compound & symmetry & case & method & remark & result & expt. \\
\hline
V3Cu2 & I4/mmm, no. 139 & Pd(Cu) defect, 1 in 10 & r2SCAN meta-GGA & - & lattice constant a 3.018 Å; lattice constant c 13.92 Å; mean distance from the doped site to its 14 nearest neighbours 2.735 Å; change in volume per atom 1.064 % & - \\
La4Ge3 & I-43d, no. 220 & - & r2SCAN meta-GGA & - & lattice constant a 9.395 Å & a = 9.356 Å (Th3P4 type) \\
In2AlAs3 & Cm, no. 8 & Hg(Al) defect, 1 in 5 & r2SCAN meta-GGA & - & lattice constant a 7.313 Å; lattice constant b 12.70 Å; lattice constant c 4.233 Å; mean distance from the doped site to its 4 nearest neighbours 2.630 Å; change in volume per atom 1.381 % & - \\
YVO4 & I4_1/amd, no. 141 & Sc(Y) defect, 1 in 6 & HSE06 hybrid DFT & - & lattice constant a 7.077 Å; lattice constant c 6.225 Å; mean distance from the doped site to its 8 nearest neighbours 2.292 Å; change in volume per atom -1.901 % & - \\
PbO & P4/nmm, no. 129 & Ta(Pb) defect, 25% Ta & rVV10 & - & lattice constant a 4.027 Å; lattice constant c 4.849 Å; mean distance from the doped site to its 4 nearest neighbours 1.973 Å; change in volume per atom -5.395 % & - \\
CsAgCdTe2 & I-4m2 & Al substituting for Cd, 1 in 5 & r2SCAN meta-GGA & - & lattice constant a 4.688 Å; lattice constant c 15.80 Å; mean distance from the doped site to its 8 nearest neighbours 3.062 Å; change in volume per atom 0.967 % & - \\
BaCuSi2P3 & P21/m & La substituting for Ba, 1 in 6 & r2SCAN meta-GGA & - & lattice constant a 4.524 Å; lattice constant b 10.14 Å; lattice constant c 6.873 Å; mean distance from the doped site to its 9 nearest neighbours 3.301 Å; change in volume per atom -2.899 % & - \\
ordered Sr0.5Ca0.5SnTe2 & P2/m, no. 10 & Bi(Sn) defect (site 1 of 2), 1 in 8 & r2SCAN meta-GGA & - & lattice constant a 7.968 Å; lattice constant b 4.611 Å; lattice constant c 7.934 Å; mean distance from the doped site to its 6 nearest neighbours 3.274 Å; change in volume per atom 0.508 % & - \\
L21 TiCo2Al & - & Ta(Ti) defect, 1 in 8 & r2SCAN meta-GGA & - & lattice constant a 5.817 Å; mean distance from the doped site to its 8 nearest neighbours 2.526 Å; change in volume per atom 0.940 % & - \\
Rb2ZrCl2I4 & C2/m, no. 12 & Nb(Zr) defect, 1 in 4 & HSE06 hybrid DFT & - & lattice constant a 13.14 Å; lattice constant b 8.281 Å; lattice constant c 6.731 Å; mean distance from the doped site to its 2 nearest neighbours 2.357 Å; change in volume per atom -0.497 % & - \\
BeAg2I4 & I-42m, no. 121 & Br(I) defect, 12.5% Br & HSE06 hybrid DFT & - & lattice constant a 6.577 Å; lattice constant c 11.54 Å; mean distance from the doped site to its nearest neighbour 2.167 Å; change in volume per atom -1.827 % & - \\
CdHgZnS3 & P1, no. 1 & - & rev-vdW-DF2 & - & lattice constant a 4.109 Å; lattice constant b 6.597 Å; lattice constant c 10.02 Å & - \\
ordered Hf0.5Ti0.5Te2 & P-3m1, no. 164 & - & r2SCAN+D3(BJ) & - & lattice constant a 3.880 Å; lattice constant c 26.36 Å & - \\
RhCu5 & - & film, in (010) orientation,, about 7 Å thick & DFT (PBEsol) & - & lattice constant a 5.098 Å; lattice constant b 7.964 Å; mean distance to the nearest neighbour 2.493 Å; height between the outermost atoms 5.446 Å & - \\
TaMo2CN2 & P-6m2 & - & r2SCAN meta-GGA & - & lattice constant a 2.910 Å; lattice constant c 8.498 Å & - \\
TaZn7 & Fm-3m, no. 225 & Al(Zn) defect (next to 12 Zn), 1 in 28 & r2SCAN meta-GGA & - & lattice constant a 7.796 Å; mean distance from the doped site to its 12 nearest neighbours 2.776 Å; change in volume per atom 0.113 % & - \\
ordered In0.2Al0.8P0.2Sb0.8 & I-4, no. 82 & Se(Sb) defect, 1 in 12 & r2SCAN meta-GGA & - & lattice constant a 9.597 Å; lattice constant c 6.086 Å; mean distance from the doped site to its 4 nearest neighbours 2.648 Å; change in volume per atom -0.967 % & - \\
Cu3Sn2Bi & P6_3/mmc, no. 194 & Ge(Sn) defect, 1 in 12 & r2SCAN meta-GGA & - & lattice constant a 4.207 Å; lattice constant c 15.18 Å; mean distance from the doped site to its 6 nearest neighbours 2.632 Å; change in volume per atom -0.903 % & - \\
MgHgS2 & Cm & - & DFT (PBEsol) & - & lattice constant a 7.097 Å; lattice constant b 3.776 Å; lattice constant c 7.041 Å; density 5.547 g/cm³; mean distance to the nearest neighbour 2.415 Å; β of the conventional cell 113.5 ° & - \\
AlB2-type PuB2 & - & C(B) defect, 1 in 24 & DFT (PBEsol) & not the ground state & lattice constant a 3.092 Å; lattice constant c 3.962 Å; mean distance from the doped site to its 3 nearest neighbours 1.699 Å; change in volume per atom -0.910 % & - \\
TiMnO4 & I-4m2, no. 119 & vanadium replacing Mn, 1 in 5 & r2SCAN meta-GGA & - & lattice constant a 3.756 Å; lattice constant c 9.334 Å; mean distance from the doped site to its 6 nearest neighbours 1.883 Å; change in volume per atom 0.828 % & - \\
HfNi2Si2 & I4/mmm & Ta substituting for Hf, 1 in 9 & r2SCAN meta-GGA & - & lattice constant a 3.710 Å; lattice constant c 9.638 Å; mean distance from the doped site to its 16 nearest neighbours 2.940 Å; change in volume per atom -0.629 % & - \\
CsTlF2 & C2/m, no. 12 & - & HSE06 hybrid DFT & - & lattice constant a 13.43 Å; lattice constant b 5.621 Å; lattice constant c 6.276 Å; density 5.906 g/cm³; mean distance to the nearest neighbour 2.538 Å; β of the conventional cell 117.0 ° & - \\
Sr4Mg3Ag & P4/mmm, no. 123 & - & r2SCAN meta-GGA & - & lattice constant a 4.112 Å; lattice constant c 16.48 Å; density 3.166 g/cm³; mean distance to the nearest neighbour 3.537 Å; shortest distance between two atoms 3.449 Å & - \\